r2SCAN on HSE06 geometries predicts that the C-Y pair (C_Al–Y_Al) in α-Al2O3 (No. 167) (charge +2, spin 1/2, about C1 symmetry, nucleus: Al with 5 O at 1.80 to 1.95 Å, 1.85 Å from the atom with the most spin) has a ²⁷Al CQ of 6.03 MHz and a N↑ − N↓ in the atom's Voronoi cell of -0.003 electrons.

DD-PBE0 on HSE06 geometries predicts that the Ge-vacancy pair (Ge_Al–V_N) in AlN (charge -3, spin 1/2, about Cs symmetry, nucleus: Al with 3 N at 1.91 to 1.92 Å and 1 Ge at 2.37 Å, 2.37 Å from the atom with the most spin) has a ²⁷Al CQ of -4.72 MHz and a N↑ − N↓ in the atom's Voronoi cell of 0.029 electrons.